At the r²SCAN level, MgPdPtAg (space group Pmmm) (remark: metallic, and in good metals electrons carry most of the heat) shows an electronic contribution to the thermal conductivity at 300 K (Wiedemann–Franz law) of 160 W/(m·K), a B/G of 2.69, a longitudinal sound velocity v_L of 4.31 km s⁻¹, a S-wave velocity V_S of 2.15 km s⁻¹, a Debye-averaged speed of sound of 2.41 km s⁻¹, a Debye temperature of 286 K and a lower limit of lattice thermal conductivity of 0.76 W/(m·K).